Simulation summary

a-SiO2 with OH coverage of 4.1 nm⁻², F atom (bonded to Si of the surface; accepting an H bond from O) of reacted XeF2 (split into FXe (on O) and F (on Si)), at a coverage of 0.69/nm² by r2SCAN+rVV10 (remark: one small patch, and a learned potential made the glass; the surface is metastable, as it has a lower form; other products may be lower) → F–Si bond length to the surface 1.60 angstrom, length of the hydrogen bond accepted from oxygen, measured between H and the acceptor 1.81 angstrom, height h above the top non-H atom of the adsorbate-free slab -0.7 angstrom